Simulation summary

crystal  symmetry  method  theoretical bandgap [eV]
Lu2AgSn  Fm-3m  DFT-PBEsol  0.00